DFT results

formula & system & functional & remark & result \\
\hline
ruthenium on Al sites in the RuAl(110) / Ti-terminated TiN(111) coincidence interface & 13:21 surface-cell coincidence at 11.3° rotation, TiN strained by 1.7% and -1.2%, one antisite atom per 1.64 nm² & RPBE & the same calculation in r2SCAN missed its lab check; an idealized interface, with no sites tried inside the TiN; the conductor would break within itself first & negative of the Rice–Wang embrittling potency for an antisite atom on the RuAl fracture surface 0.48 eV \\
ruthenium thermal ALD on Ru(0001), precursor RuO4, second reactant HI, third reactant H2 & doses: 10 Pa for 2 s then 100 Pa for 10 s then 100 Pa for 10 s, with 5 s purges & a mean-field microkinetic model on optB88-vdW//rev-vdW-DF2 (worse than guessing on published processes) & this model missed its lab check; self-limited growth, with solid RuO2 favoured & net growth per cycle (GPC) of Ru at 100 °C 0.28 atoms/nm² \\
amorphous Al2O3 with 7.2 OH per nm² & reaction O-H* + GaMe3 → O-GaMe2* + CH4 (GaMe3 = trimethylgallium) at a full inhibitor layer of aniline (bound by aniline + OH* → C6H6N* + H2O; 4.5 per nm²), 1.11 nm² cell & ωB97M-V//r²SCAN+rVV10 & not checked against measurements; one patch of a glass that a learned potential made; the slab has a lower form & ETS relative to the separated reactants 0.89 eV; ΔE‡ (from the adsorbed state) 1.34 eV; transition-state energy difference between the inhibited and uninhibited surfaces (inhibited − uninhibited, each at its best site) 1.62 eV; ΔEr for forming the adsorbed products from the non-interacting reactants -0.05 eV; reaction energy from the separated reactants to the separated products -1.10 eV \\
the gas-phase reaction [InCl2(OH)]2 → 2 InCl2(OH) & - & a collision-limit estimate on ωB97M-V//PBE0-D3(BJ) & not checked against measurements & log10 of the upper-bound first-order rate constant (s⁻¹) in the high-pressure limit at 200 °C -4.4; log10 of the upper-bound first-order rate constant (s⁻¹) in the high-pressure limit at 300 °C -0.1; log10 of the upper-bound first-order rate constant (s⁻¹) in the high-pressure limit at 400 °C 3.0 \\
InGaZnO4 (amorphous, quench rate = 3 K/ps) & O atom (bonded to 1 In, 1 Ga and 1 Zn at 1.86 to 2.09 Å), pristine structure from quench run 1 & HSE06 on r²SCAN geometries & such values missed their lab check; a learned potential made the glass & electric quadrupole coupling constant C_Q of the O-17 nucleus 5.15 MHz \\
B-doped stepped Rh(211) (one dopant atom on the Rh site 0.7 Å below the surface) & structural relaxation displaces boron from the site & rev-vdW-DF2 & this method missed its lab check on pure metals; metastable, as a structure with a displaced host atom lies lower & substitution energy E_sub with BH3 gas minus 3/2 H2 as the B reservoir and solid Rh as the Rh reservoir -0.86 eV; E_seg (vs. equivalent site 4.5 Å deep, negative when this site is preferred) -1.01 eV \\
a-SiO2 with a surface OH coverage of 4.1 per nm² & tricarbonyl(trimethylenemethane)ruthenium adsorbed on a full inhibitor layer of HCOOH (bound by HCOOH + OH* → CHO2* + H2O; 4.1 per nm²), less one molecule per cell,, lateral cell area: 1.45 nm² & transition-state theory on r²SCAN+rVV10 & not checked against measurements; one patch of a glass that a learned potential made; the slab has a lower form; with estimated vibrations & Arrhenius parameter Ea of molecular desorption at 250 °C 0.48 eV; log10 of the pre-exponential factor for molecular desorption in s⁻¹ at 250 °C 17.6; log10 of the rate constant for non-dissociative desorption in s⁻¹ at 150 °C 11.8; log10 of the rate constant for non-dissociative desorption in s⁻¹ at 250 °C 12.9 \\
clean (110) facet of Mo & reaction TiCl4 → TiCl2* + Cl* + Cl* (in which further bonds part too), in-plane cell area 1.12 nm², pressure of the gas 10 Pa & transition-state theory on r²SCAN+rVV10 & this method missed its lab check on sticking probabilities; a higher saddle may lie on the way; an unconfirmed saddle; the adsorbed molecule has a nearly broken bond; the saddle may be that of another motion; with estimated vibrations & Arrhenius activation energy Ea with the adsorbed state as initial state, T = 250 °C 0.01 eV; log10 of the prefactor of the reaction from the adsorbed state in s⁻¹ at 250 °C 12.3; log10 of the rate constant from the adsorbed state in s⁻¹ at 250 °C 12.2; log10 of the site-normalised forward rate (s⁻¹) at 250 °C, reverse step neglected 4.2 \\